{"formula": "orthorhombic RaBaSiO4", "sg": "Pnma, #62", "xc": "r2SCAN", "energy to give off solid SiO2 [eV per formula unit of SiO₂]": 2.89}
{"formula": "orthorhombic Ba2SiO4", "sg": "Pnma, #62", "xc": "r2SCAN", "energy to give off solid SiO2 [eV per formula unit of SiO₂]": 2.66}
{"formula": "tetragonal Na2RaSiO4", "sg": "I-42m, #121", "xc": "r2SCAN", "remark": "the crystal is unstable", "energy to give off solid SiO2 [eV per formula unit of SiO₂]": 2.33}